GFN1-xTB (tight binding) run on PtS2 [P-3m1], +1% uniaxial strain along [1-100] finished: energy relative to the unstrained cell = -193.2 meV/atom, uniaxial stress, positive in tension = -2.903 GPa
MACE-MPA-0 (machine-learned potential) run on La3N3O4Ti2 [I-4m2], -1% uniaxial strain along [110] finished: energy relative to the unstrained cell = 0.994 meV/atom, uniaxial stress, positive in tension = -2.367 GPa
PBEsol+D3(BJ) run on CdHgSeTe [Pmm2], -4.5% biaxial strain in the (010) plane, other dimensions held finished: energy relative to the unstrained cell = 47.69 meV/atom, mean in-plane stress, positive in tension = -6.066 GPa
PET-OMat-S (machine-learned potential) run on tetragonal SrTiO3 [I4/mcm], +2% uniaxial strain along [001], other dimensions held finished: energy relative to the unstrained cell = 4.314 meV/atom, uniaxial stress, positive in tension = 5.513 GPa